First-principles data

2H-MoS2 (P63/mmc) with Fe on 4.17% of the Mo sites (7.7×10²⁰ cm⁻³), bulk layered crystal, periodic array of neutral dopants, at the undoped r2SCAN+rVV10 lattice, site symmetry mm2, no spin-orbit coupling; LAK on r2SCAN+rVV10 geometries (remark: not checked against measurements; another form is close in energy, and other methods may prefer it); mean position of the minority-spin Fe d resonance in the conduction band with respect to the valence band top: 1.67 eV; minority-spin Fe d resonant band minimum in the conduction band relative to the VBM: 1.55 eV; upper band edge of the Fe d level (minority spin) in the CB above the VB edge: 1.81 eV; filling fraction of the minority-spin Fe d level resonant with the conduction band: 0.0 %; on-site Fe contribution to the minority-channel Fe d state in the conduction band: 53 %